At the r2SCAN+U level, copper nickel vanadium oxide (CuNiV4O12) [C2] shows an average Bader volume per Cu atom of 9.2 Å³, an average Bader volume per Ni atom of 8.8 Å³, an average Bader volume per V atom of 7.4 Å³ and an average Bader volume per O atom of 15.4 Å³.
According to r²SCAN, Pt4La2GeAs3 [P-4m2] has an average Bader volume per La atom of 21.1 Å³, an average Bader volume per Pt atom of 21.6 Å³, an average Bader volume per Ge atom of 15.7 Å³ and an average Bader volume per As atom of 17.5 Å³.
At the r2SCAN+rVV10 level, C20H25NO5 [P1] shows an average Bader volume per C atom of 8.1 Å³, an average Bader volume per H atom of 6.7 Å³, an average Bader volume per O atom of 13.8 Å³ and an average Bader volume per N atom of 11.4 Å³.
According to r²SCAN, SrMgAgAl2 [Imm2] has an average Bader volume per Sr atom of 20.4 Å³, an average Bader volume per Mg atom of 8.0 Å³, an average Bader volume per Ag atom of 35.1 Å³ and an average Bader volume per Al atom of 26.7 Å³.
According to r²SCAN, chromium tin sulfide (CrSnS2) [C2/m] has an average Bader volume per Cr atom of 9.3 Å³, an average Bader volume per Sn atom of 28.3 Å³ and an average Bader volume per S atom of 23.0 Å³.
At the r²SCAN level, intermetallic La2Pd3Zn4Al [P-4m2] shows an average Bader volume per La atom of 22.3 Å³, an average Bader volume per Pd atom of 22.8 Å³, an average Bader volume per Zn atom of 16.8 Å³ and an average Bader volume per Al atom of 13.8 Å³.
According to r²SCAN, V2RuGa [F-43m] has an average Bader volume per V atom of 10.9 Å³, an average Bader volume per Ru atom of 19.3 Å³ and an average Bader volume per Ga atom of 13.7 Å³.
At the r2SCAN+rVV10 level, barium copper tantalum sulfide (BaCuTaS4) [P21/m] shows an average Bader volume per Ba atom of 27.9 Å³, an average Bader volume per Cu atom of 13.3 Å³, an average Bader volume per Ta atom of 13.9 Å³ and an average Bader volume per S atom of 29.0 Å³.
At the r2SCAN+rVV10 level, IrSbSe4 [C2/m] shows an average Bader volume per Ir atom of 17.4 Å³, an average Bader volume per Sb atom of 18.6 Å³ and an average Bader volume per Se atom of 26.8 Å³.
At the r²SCAN level, calcium iridium silicide (Ca2IrSi3) [Fmmm] shows an average Bader volume per Ca atom of 13.8 Å³, an average Bader volume per Ir atom of 31.9 Å³ and an average Bader volume per Si atom of 21.9 Å³.
According to r²SCAN, intermetallic Sc8MgHf2 [C2/m] has an average Bader volume per Sc atom of 18.7 Å³, an average Bader volume per Mg atom of 30.5 Å³ and an average Bader volume per Hf atom of 43.2 Å³.
According to r²SCAN, intermetallic Ti5NbRh6 [Immm] has an average Bader volume per Ti atom of 9.5 Å³, an average Bader volume per Nb atom of 14.9 Å³ and an average Bader volume per Rh atom of 19.3 Å³.
At the r2SCAN+rVV10 level, intermetallic Sr2Rh3PdBi4 [P-4m2] shows an average Bader volume per Sr atom of 19.9 Å³, an average Bader volume per Rh atom of 23.6 Å³, an average Bader volume per Pd atom of 22.6 Å³ and an average Bader volume per Bi atom of 27.0 Å³.
According to r2SCAN+rVV10, silver scandium telluride (AgScTe3) [P21/m] has an average Bader volume per Ag atom of 22.5 Å³, an average Bader volume per Sc atom of 12.1 Å³ and an average Bader volume per Te atom of 36.7 Å³.
At the r2SCAN+rVV10 level, C7H7Cl2NO2S [P-1] shows an average Bader volume per C atom of 10.0 Å³, an average Bader volume per H atom of 5.6 Å³, an average Bader volume per O atom of 18.2 Å³, an average Bader volume per N atom of 13.7 Å³, an average Bader volume per S atom of 5.6 Å³ and an average Bader volume per Cl atom of 28.1 Å³.
At the r²SCAN level, SrRu2Zn2B [P4/mmm] shows an average Bader volume per Sr atom of 18.1 Å³, an average Bader volume per Ru atom of 18.7 Å³, an average Bader volume per Zn atom of 17.4 Å³ and an average Bader volume per B atom of 9.8 Å³.